[r²SCAN+rVV10] a free-standing (010) film of 6 cation layers cut from brookite (Pbca) TiO2, indexed on a 9.2 × 5.4 × 5.1 Å cell, with 5 H2O taken up on each face per 47 Å² cell (remark: not checked against measurements; these methods wrongly put other TiO2 phases below rutile): energy relative to bulk rutile (P42/mnm) and isolated H2O at 0 K = -164.0 meV per cation, energy of the parent bulk crystal relative to bulk rutile (P42/mnm) = -15.8 meV per cation
[r²SCAN on HSE06 geometries] alpha-Al2O3 [R-3c], Mg on Al's site next to Zn on Al's site, charge 0, spin 1, about C1 symmetry, nucleus: O with 2 Al at 1.84 to 1.93 Å, 1 Mg at 1.99 Å and 1 Zn at 2.24 Å, with the most spin: ¹⁷O quadrupole coupling constant = -9.90 MHz, integrated spin magnetization in the atom's Voronoi volume = 0.539 electrons
[HSE06] interstitial H near the Si(001)/HfSiO4 interface, 0.2 Å into the amorphous HfSiO4 from interface 2, the lower (001) face of Si against HfSiO4, bonded to 2 Si at charge +1, bonded to 1 Si at charge -1 (remark: one site in one model; this method missed its lab check; includes rebonding): optical (vertical) transition level ε_opt(0→+1) above the valence band edge of Si = -0.12 eV, Franck-Condon shift in the final state of the 0 → +1 charge transition = 0.59 eV, configuration coordinate displacement ΔQ for the +1/0 transition = 6.1 amu^½ Å
[r²SCAN on r²SCAN+rVV10 geometries] a free-standing (010) film of 6 cation layers cut from polar orthorhombic (Pca21) ZrO2, polar axis c, 2×1 cell, bare, doped with 1 Ti for Zr per 54 Å² cell, dopants in the second cation layer (remark: not checked against measurements): solution energy with chemical potentials set by rutile TiO2 and m-ZrO2 = -0.337 eV per Ti, dopant-induced shift in the vacuum-level step ΔE_vac (dopant side minus far side) = -0.19 eV
[r2SCAN] amorphous indium gallium zinc oxide with an atomic ratio of In:Ga:Zn = 3:1:2, O atom (bonded to 1 Ga and 2 Zn; 2.83 Å from the defect) at interstitial H (charge +1; as a hydroxyl; nearest metals Zn at 2.4 Å, In at 2.5 Å, Zn at 2.7 Å, In at 2.8 Å and Ga at 2.8 Å) (remark: not checked against measurements; a learned potential made the glass; without the cell's charged background, about 0.2 eV higher per unit of positive charge; with the core hole its sign may differ): initial-state O 1s core-level shift (CLS) from the mean O binding energy in the defect-free film = -0.16 eV, initial-state O 1s core-level binding energy shift relative to the same atom in the defect-free structure = 0.10 eV
[DD-PBE0 on HSE06 geometries] low quartz (silicon(IV) oxide), hafnium–hafnium defect pair (Hf(Si)–Hf(Si)), charge -1, spin 1/2, about C1 symmetry, nucleus: O with 1 Si at 1.58 Å and 1 Hf at 1.95 Å, 3.7 Å from the atom with the most spin: ¹⁷O hyperfine coupling (A_xx + A_yy + A_zz)/3 = -27.6 MHz, ¹⁷O anisotropic HFCC A_aniso (A∥ = A_iso + 2A_aniso) = -3.14 MHz, ¹⁷O quadrupole coupling constant = -3.09 MHz, integrated spin magnetization in the atom's Voronoi volume = 0.070 electrons
[G0W0@ωB97X-D3(BJ)//ωB97X-D3(BJ)] gaseous Ru(C4H6)(CO)2, name: (butadiene)dicarbonylruthenium (remark: not checked against measurements): binding energy of occupied level 7, counted from the highest, with levels of like energy grouped = 13.2 eV, binding energy of occupied level 8, counted from the highest, with levels of like energy grouped = 13.5 eV, binding energy of occupied level 9, counted from the highest, with levels of like energy grouped = 14.0 eV, binding energy of occupied level 10, counted from the highest, with levels of like energy grouped = 15.0 eV, binding energy of occupied level 11, counted from the highest, with levels of like energy grouped = 15.2 eV, binding energy of occupied level 12, counted from the highest, with levels of like energy grouped = 15.5 eV
[HISS] an As dangling bond (backed by two Ga) with added NH2 near the interface of Al2O3 on As-terminated GaAs(001), 0.7 Å into the GaAs from interface 1, the upper As-terminated (001) face of GaAs against Al2O3 (remark: one site in one model; shallow levels aren't counted; a lower structure may be missing; the passivant also bonds to other atoms; a nearby site is lower; a lower state of another sort isn't counted): stable charge state across the GaAs band gap = 0.00 e
[r²SCAN+rVV10] bilayer of SnSSe (S-Sn-Se from the bottom) on GaSe sliding from AbbA BcA to AbbA CaB stacking, sites lettered from the bottom, anions in capitals, strained to a common lattice (remark: not checked against measurements): in-plane lattice parameter a = 3.744 Å, biaxial strain Δa/a_0 of the GaSe sheet = -0.19 %, in-plane biaxial strain of the SnSSe (S-Sn-Se, bottom to top) layer = 0.21 %, unsigned potential step across a free-standing SnSSe layer on this lattice = 0.302 V, change in the electrostatic potential rise from the vacuum below to the vacuum above = 67.7 mV, switchable out-of-plane polarization P_2D (half the absolute change in dipole per area) = 0.300 pC/m
[transition-state theory on RPBE//r²SCAN+rVV10] hydroxylated In2O3 (bixbyite) (111), 3.4 bridging OH/nm^2, reaction O-GaCl2* + H2O → O-GaCl(OH)* + HCl (co-reactant's ligand exchange; following O-H* + GaCl3 → O-GaCl2* + HCl; the grafted Ga is bonded to one O and one OH of the surface), 1.78 nm² cell (remark: r2SCAN+rVV10 missed its lab check on barriers; a lower path may exist; the barrier may be largely the molecule's release from another site; the products lie above the transition state): log10 of the rate constant in s⁻¹ from the adsorbed state at 400 °C = 7.5
[r²SCAN with HSE06 band edges] orthorhombic YF3 [Pnma], Ca on Y's site (remark: a further charge may be stable; this method missed its lab check): maximum stable charge state, q_max = 0.00 e, minimum stable charge q_min = -1 e
[rev-vdW-DF2] 4H-SiC(0001), with one OH on each top Si atom, band of the Si-O stretch of OH bonded to Si (mixed with the motion of the slab's own bonds; bend of OH bonded to Si; 7 modes per cell) at the reacting site after the step O-H* + MoO2Cl2 → O-MoO2Cl* + HCl, 1.0 nm² cell (remark: an idealized termination; the product may have lower forms): harmonic vibrational frequency (intensity-weighted average) = 851 cm^-1
[PBE0-D3(BJ)//ωB97X-D3(BJ)] silyl-transfer reaction CoCl2 + SiHCl3 → Co(SiCl3)Cl + HCl in the gas phase (remark: not checked against measurements; the saddle lies below the separated products): enthalpy change from separated reactants to the quartet-path TS at 298 K = 106.2 kJ mol⁻¹
[HSE06] ordered Mg0.5Zn0.5O [No. 26], substitutional fluorine on the oxygen site (F(O)), an ordered alloy, on the 2a site with 2 Mg + 2 Zn neighbours at a mean 1.98 Å, with the pure elements as reservoirs (remark: not checked against measurements): defect formation energy with E_F halfway between the VBM and CBM = -1.48 eV, favoured charge state with the Fermi energy at the middle of the band gap = 1 e, formation energy in the +1 charge state with the Fermi level at the valence band maximum = -3.41 eV
[r²SCAN ΔSCF] Ga-Zn-O in the amorphous phase (Ga:Zn at. ratio 5:1), O atom (neighbours Ga at 1.82 Å (which has 4 O), Zn at 1.95 Å (4 O), Ga at 2.01 Å (4 O); 2.88 Å from the defect) at an O vacancy (charge 0; the missing O was bonded to 3 Ga; nearest metals Ga at 1.5 Å, Ga at 1.5 Å, Ga at 2.0 Å, Ga at 3.2 Å and Zn at 3.3 Å) (remark: not checked against measurements; a learned potential made the glass): O 1s XPS binding energy shift vs. the mean over O atoms in the defect-free film = -0.84 eV
[ωB97M-V/SMD//B3LYP-D4 with 12 explicit outer waters] solution-phase equilibrium NH3 + [Pb(NH3)(H2O)5]²⁺ ⇌ [Pb(NH3)2(H2O)3]²⁺ + 2 H2O (solvent: water) (remark: this method missed its lab check; the method's mean absolute error on like measurements is 2.5 log units): lg K for complex formation at 25 °C = 3.5, standard Gibbs energy of reaction (Δ_rG°) at 25 °C = -19.9 kJ mol⁻¹